Calculated properties

## Mo3CoNi2Si3 (space group Imm2), (010)-oriented surface, 4.0 Å film
HSE06 results
density of states within about 0.2 eV of the Fermi level: 0.358 states/eV per atom

## Pd6NiSn (space group P4/mmm)
LAK results
remark: doubtful: the average over energy may be far from the value at the Fermi level itself, and can even change the other way
density of states within about 0.4 eV of the Fermi level: 1.274 states/eV per atom

## Ca2SnTe3 (space group Immm), (100)-oriented surface, 8.9 Å film
HSE06 results
remark: doubtful
surface energy: 0.41 J/m2

## InGa3Sb4 (space group P3m1), neutral missing Sb atom (site 4 of 4), 32-atom cell
r2SCAN results
mean outward shift of the defect site's first shell of neighbours: -0.254 Å
largest shift of a host atom: 0.500 Å

## Ca2Pd2Bi, (100) film, about 8 Å thick (on the ordered crystal's own axes)
rev-vdW-DF2 results
work function: 2.95 eV

## ScB4 (space group P4/mbm), (100)-oriented surface, 10.4 Å film
SevenNet-0 (machine-learned potential) results
surface energy: 2.01 J/m2

## InSn11O6F6Br6 (space group P1)
PBEsol results
largest spin moment on one atom: 0.218 μB

## Pd6AuAg (space group P4/mmm), Ni substituting for Pd (next to 4 Ag and 8 Pd), 1 in 24
SevenNet-l3i5 (machine-learned potential) results
substitution energy: 0.53 eV

## CaYAuSn (space group F-43m)
PBEsol results
volume: 24.5 Å³/atom

## Cu2Sb-type manganese aluminum germanide
r2SCAN results
net magnetic moment: 0.78 μB/atom
experiment: saturation moment per atom = 0.567 μB (Cu2Sb type, spontaneous moment)

## spinel ZnGa2O4 (space group Fd-3m), C substituting for Zn, 1 in 4
PBEsol results
substitution energy: 5.91 eV

## monoclinic gallium monotelluride, sheet, 1 layer
rev-vdW-DF2 results
hole mass (harmonic mean over directions): 0.329 m_e